formula; symmetry; system; method; remark; result; measured
calcium fluoride; Fm-3m, #225; (110) face; r2SCAN+rVV10; -; γ_surf 0.78 J m⁻²; CaF2 (Fm-3m): surface energy 0.45 J/m² (experimental)
Ni3Ge4; C2/m; -; r2SCAN, harmonic; -; square root of the one-axis MSD of germanium atoms at 298 K calculated with the r²SCAN functional 0.0818 Å; -
Mg3CdS4; Pmn21; (110) surface; r2SCAN; -; γ_surf 0.59 J m⁻²; -
Ba(OH)I; P63mc; (21-30) surface; r2SCAN+rVV10; -; γ_surf 0.37 J m⁻²; -
ordered CuIn0.5Al0.5SeS; C2, #5; -; AMSET without the carriers' screening of phonons (r2SCAN's bands fitted to HSE06's, with spin-orbit coupling); -; "electron mobility at 900 K (AMSET) 86 cm² V⁻¹ s⁻¹; peak n-type thermoelectric power factor S²σ at 900 K from AMSET 7.0 μW/(cm K²); AMSET thermopower at n = 10¹⁹ cm⁻³ and T = 900 K -233 uV/K; peak dimensionless figure of merit for electron carriers at 900 K with an assumed phonon thermal conductivity κph 0.47; electron mobility μe at 900 K along the second-highest-mobility axis (AMSET) 86 cm² V⁻¹ s⁻¹; intrinsic electron–polar-phonon scattering rate at 900 K 85.9 per ps"; -
double perovskite Ca2InTaO6; -; -; PBEsol; -; calculated VBM–CBM gap 3.99 eV; -
ordered CuAlTe0.5Se1.5; C2, #5; -; AMSET without the carriers' screening of phonons (r2SCAN's bands fitted to HSE06's, with spin-orbit coupling); -; "electron mobility at 900 K (AMSET) 112 cm² V⁻¹ s⁻¹; peak n-type thermoelectric power factor S²σ at 900 K from AMSET 8.5 μW/(cm K²); AMSET thermopower at n = 10¹⁹ cm⁻³ and T = 900 K -235 uV/K; peak dimensionless figure of merit for electron carriers at 900 K with an assumed phonon thermal conductivity κph 0.54; electron mobility μe at 900 K along the second-highest-mobility axis (AMSET) 113 cm² V⁻¹ s⁻¹; intrinsic electron–polar-phonon scattering rate at 900 K 66.7 per ps"; -
Hf1 Sn4 Ti6; R-3m, #166; -; r2SCAN; the magnetic order is undecided; net magnetic moment μ 0.00 Bohr magnetons per atom; -